DFT results

We ran the study of doping limits (r2SCAN+rVV10, against HSE06's band edges) on Li2MgAl4Te8 in No. 81 and found that its p-type Fermi-level pinning energy above the valence-band maximum is 0.90 eV, its EC − EF at the n-type doping limit is 1.34 eV and its lower of the n-type and p-type doping limits is 0.90 eV.

We ran the study of doping limits (r2SCAN, against HSE06's band edges) on MgCdPtO4 in No. 9 and found that its p-type Fermi-level pinning energy above the valence-band maximum is 1.05 eV, its EC − EF at the n-type doping limit is 1.07 eV and its lower of the n-type and p-type doping limits is 1.05 eV.

When ordered Ge0.1Si0.9 in No. 82 is calculated with the study of doping limits (r2SCAN, against HSE06's band edges), the p-type Fermi-level pinning energy above the valence-band maximum is -1.42 eV and the EC − EF at the n-type doping limit is -1.24 eV.

We ran the study of doping limits (r2SCAN, against HSE06's band edges) on chalcopyrite MgSiAs2 in I-42d and found that its p-type Fermi-level pinning energy above the valence-band maximum is 0.04 eV and its EC − EF at the n-type doping limit is 0.07 eV.